Computed values

Crystal, Symmetry, System, Functional, VBM depth below vacuum [eV], expt.
spinel MnLu2Se4, -, (100) facet, r2SCAN, 5.69, -
zinc-blende GaN, F-43m, (110) facet, r2SCAN, 5.92, GaN (P63mc): ionisation energy = 7.5 eV (p-type; sum of electron affinity and band gap)
BeKPO4, Pna21, (100) facet, r2SCAN, 5.97, -
CaMg2Sb2, P-3m1, (10-11) surface, r2SCAN, 4.04, -
YPS4, I41/acd, (101) facet, r2SCAN, 6.25, -
Ni2Mo3O8, P63mc, (11-20) surface, r2SCAN+U, 5.83, -
K2HgSnTe4, I-42m, (100) surface, r2SCAN, 5.50, -
chalcopyrite SnBeAs2, -, (110) facet, r2SCAN, 5.15, -